Calculated properties

Calculations on Pd₂Ni₃GeSi₃(010) surface (space group Amm2, no. 38) (10.7 Å thick film) with HSEsol yield a calculated energy gap of 0.00 eV.

With r2SCAN, we obtain for Al₃Sc₆InGa₂N₁₂ (space group P1̄, no. 2) an avg. distance from Ga to its 6 NNs of 2.154 Å.

Calculations on the (11-20) surface of Hf2PtNiSi2 (space group R3m) (10.4 Å film) with HSE06 yield a calculated energy gap of 0.29 eV.

Calculations on Ti₃Zn₂Ga(101) surface (space group P4/mmm, no. 123) (8.1 Å thick film) with v2-sregTM yield an E_vac − E_F of 4.05 eV.

Calculations on an atomically thin sheet of ordered NiTe₀.₅Se₁.₅ (space group R3̄m, no. 166) (2-layer slab) with rVV10 yield a density of states within about 0.2 eV of the Fermi energy of 0.549 states/eV per atom.

With PBEsol, we obtain for a slab cut parallel to the (112̄0) plane of silver indium selenide (~9 Å thick, indexed on the ordered crystal's axes, outermost Se replaced by Te) a VBM depth below vacuum of 5.27 eV.

Calculations on Cu replacing Ga (CuGa) in Ba₃Ga₂Si₄ (space group C2/m, no. 12) (1 out of 6) with r²SCAN+rVV10 yield a density of states within about 0.4 eV of the Fermi energy of 0.387 states/eV per atom.

With HISS, we obtain for a (110) film of In2PSb (about 9 Å thick) a calculated min. direct gap of 1.935 eV.

Calculations on gallium tantalate(110) surface (space group Pnc2, no. 30) (8.5 Å thick film) with HSE06 yield an E_surf of 1.31 J/m2.

Calculations on VFe₃ (space group Fmmm, no. 69) with optB88-vdW (remark: doubtful) yield a density of states within about 0.4 eV of the Fermi energy of 0.964 states/eV per atom, a spin polarization around the Fermi energy of -34.98 % and a largest atomic spin magnetic moment of 2.057 μ_B.

With MS-PBEl, we obtain for KV₂Cl₆ (space group P3̄1m, no. 162) (remark: doubtful: it includes the strain energy of another functional's geometry) a formation energy from the elements of -1.56 eV per atom.

With LDA, we obtain for CrAg3Se4 (space group P-43m) (remark: doubtful: it includes the strain energy of another functional's geometry) a formation energy from the elements of -0.02 eV per atom.

Calculations on a neutral Au-on-Ba antisite in Ba2Au5As3 (space group P-4m2) (30-atom cell, from the pure elements) with HSE06 (remark: doubtful: it includes the strain energy of another functional's geometry) yield an E_f of 3.29 eV.

With PBEsol, we obtain for Si replacing Ga (SiGa) (7-fold site) in Ba₄Ga₂O (space group P2₁/m, no. 11) (1 out of 8) an energy of substitution of -0.06 eV.

Calculations on CsPbSe₃ (space group P1̄, no. 2) with r2SCAN yield a formation energy from the elements of -0.67 eV per atom.

Calculations on I substituting for Se (next to 3 Nb) in NbMo3S4Se4 (space group P-6m2) (1 in 16) with HSEsol yield a density of states within about 0.4 eV of the Fermi energy of 0.132 states/eV per atom.

Calculations on Be substituting for In in phi-AgIn2 (space group I4/mcm) (1 in 16) with PBEsol yield a density of states within about 0.4 eV of the Fermi energy of 0.363 states/eV per atom.

With PBEsol, we obtain for Si substituting for Pt in L12 Fe3Pt (space group Pm-3m) (1 in 8) a lattice parameter a of 3.650 Å, a mean dopant-site bond length (CN = 12) of 2.528 Å and a ΔV/V (per-atom volumes) of -1.853 %.

Calculations on a neutral Se antisite on the S site (SeS) (site 5 of 6) in HfSn₃S₆Se₂ (space group P3m1, no. 156) (36-atom supercell, elemental reference states) with vdW-DF2 (remark: doubtful: it includes the strain energy of another functional's geometry) yield an E_f of 0.82 eV.

With r2SCAN, we obtain for Ti6NO (space group P-31c) a formation energy from the elements of -1.31 eV per atom.

Calculations on V₅WRu₄ (space group P4/mmm, no. 123) with HSE06 yield a density of states within about 0.2 eV of the Fermi energy of 0.878 states/eV per atom.

Calculations on F replacing O (FO) (next to 4 Sn) in a sheet of Sn₃CuO₄ (1 out of 16) with r2SCAN yield an energy of substitution of -1.08 eV.

With HLE16, we obtain for Bi replacing Ge (BiGe) (site 2 of 2) in MgSnGe₂O₆ (space group R3, no. 146) (1 out of 8) (remark: doubtful) a total spin magnetic moment of the cell of 0.993 μ_B.

With HSE06, we obtain for Zr₃TaN (space group Pm3̄m, no. 221) a volume of 18.0 Å³/atom.

With r2SCAN, we obtain for Ag₄Sc₄Cd₃InAl₄ (space group Immm, no. 71) a D_calc of 6.328 g/cm^3, an average nearest-neighbor distance of 2.979 Å, a lattice parameter a of 8.356 Å, a b of 8.555 Å, a c-axis length of 8.599 Å and an avg. distance from In to its 12 NNs of 3.015 Å.

With PBEsol, we obtain for Ga₃AlPSb₃(112̄0) surface (space group P3m1, no. 156) (10.5 Å thick film) a calculated energy gap of 0.79 eV.

With r2SCAN, we obtain for a (100) film of Hf2Si (about 10 Å thick, with Ti for the outermost Hf) an E_vac − E_F of 3.01 eV.

With r2SCAN, we obtain for a neutral vacancy on the Cr sublattice (VCr) in SrCr₂As₂ (space group I4/mmm, no. 139) (periodic cell with 25 atoms) (remark: not the ground state) a density of states within about 0.4 eV of the Fermi energy of 0.520 states/eV per atom, a spin polarization around the Fermi energy of -5.29 %, a total spin magnetic moment of the cell of 23.84 μ_B and a largest atomic spin magnetic moment of 2.944 μ_B.

With rVV10, we obtain for a neutral Hf-on-V antisite (next to 3 Se and 3 Te) in Hf3V2Se9Te (space group P3m1) (45-atom cell, from the pure elements) (remark: doubtful) an E_f of -1.67 eV.

With HSE06, we obtain for La₂Fe₂SiGe₃ (space group Pm, no. 6) (remark: doubtful: it includes the strain energy of another functional's geometry) an enthalpy of mixing ΔH_mix from the P21/m end members LaFeSi₂ and LaFeGe₂ of -31.91 meV per atom.

Calculations on NbRu₂Al (space group Fm3̄m, no. 225) with WC yield a density of states within about 0.4 eV of the Fermi energy of 0.126 states/eV per atom.

With r2SCAN, we obtain for ZrNi₂Si(101̄0) surface (space group P6₃/mmc, no. 194) (3.4 Å thick film) an average nearest-neighbor distance of 2.353 Å, a film thickness t from the outermost nuclear positions of 2.157 Å and a minimum nearest-neighbour distance of 2.340 Å.